Task: estimate the DFT-PBEsol result for the Si_{Sb} defect in CuHf5Sb3 in P6_3/mcm (1-in-12 replacement).
Answer: substitutional energy -0.30 eV